Calculated properties

(11-20)-oriented trigonal ScAu$_{2}$AgGa$_{2}$ surface [P-3m1], thickness t = 4.4 Å
functional: SOGGA
density of states within about 0.2 eV of the Fermi level: 0.627 states/eV per atom

(100)-oriented tetragonal NbNiSi$_{2}$ surface [P4/nmm], thickness t = 3.5 Å
functional: HISS
remark: doubtful
density of states within about 0.2 eV of the Fermi level: 0.255 states/eV per atom

(100)-oriented tetragonal TaWAu surface [P4/nmm], thickness t = 4.9 Å
functional: r²SCAN+SOC
density of states within about 0.2 eV of the Fermi level: 0.547 states/eV per atom

(10-10)-oriented hexagonal TiCu$_{2}$ surface [P6/mmm], thickness t = 14.5 Å
functional: DFT-PBEsol
density of states within about 0.2 eV of the Fermi level: 0.807 states/eV per atom

(110)-oriented monoclinic Au$_{2}$Ag$_{8}$In surface [C2/m], thickness t = 7.9 Å
functional: DFT-r2SCAN
remark: doubtful
density of states within about 0.2 eV of the Fermi level: 0.329 states/eV per atom

(0001)-oriented trigonal NiCu$_{2}$ surface [P-3m1], thickness t = 18.4 Å
functional: DFT-r2SCAN
density of states within about 0.2 eV of the Fermi level: 0.574 states/eV per atom

(11-20)-oriented rhombohedral IrRh$_{2}$Pt surface [R-3m], thickness t = 5.4 Å
functional: r²SCAN+SOC
density of states within about 0.2 eV of the Fermi level: 1.770 states/eV per atom

TaWMo$_{2}$, (010) thin film, roughly 9 angstroms thick, using the ordered phase's crystallographic axes
functional: rMS-RPBEl
density of states within about 0.2 eV of the Fermi level: 0.695 states/eV per atom

(110)-oriented tetragonal VMoFe$_{2}$ surface [P4/mmm], thickness t = 7.7 Å
functional: optB86b-vdW
density of states within about 0.2 eV of the Fermi level: 1.095 states/eV per atom

ScFeC2 [P4/nmm], (100) surface, 6.6 Å film
functional: PBEsol+SOC
density of states within about 0.2 eV of the Fermi level: 0.627 states/eV per atom
largest spin moment on one atom: 2.490 μB
largest orbital moment on one atom, in size: 0.076 μB

Pt2AuSn4 [R-3m]
functional: r²SCAN+rVV10+SOC
density of states within about 0.2 eV of the Fermi level: 0.298 states/eV per atom

(10-10)-oriented TiZn$_{2}$ Laves phase surface, thickness t = 13.0 Å
functional: DFT-PBEsol
density of states within about 0.2 eV of the Fermi level: 0.657 states/eV per atom
spin polarisation near the Fermi level: -3.56 %
largest spin moment on one atom: 0.991 μB

(11-20)-oriented rhombohedral UPt surface [R-3m], thickness t = 5.7 Å
functional: DFT-HSE06
density of states within about 0.2 eV of the Fermi level: 0.736 states/eV per atom
spin polarisation near the Fermi level: 7.22 %
largest spin moment on one atom: 1.913 μB

Y$_{3}$RhGa$_{3}$Sn$_{2}$, (10-10) thin film, ≈12-Å-thick layer with the outermost Sn substituted by Si, indices in the ordered crystal's lattice basis
functional: DFT-r2SCAN
density of states within about 0.2 eV of the Fermi level: 0.331 states/eV per atom

(110)-oriented orthorhombic VSnS$_{4}$ surface [Imma], thickness t = 9.8 Å
functional: DFT-r2SCAN
density of states within about 0.2 eV of the Fermi level: 0.210 states/eV per atom
largest spin moment on one atom: 1.387 μB

(10-10)-oriented hexagonal Co$_{5}$Ni surface [P-62m], thickness t = 14.8 Å
functional: DFT-HSE06
remark: doubtful: the run may have ended in a false, metastable or unconverged electronic or spin state
density of states within about 0.2 eV of the Fermi level: 0.222 states/eV per atom
spin polarisation near the Fermi level: -7.68 %
largest spin moment on one atom: 2.202 μB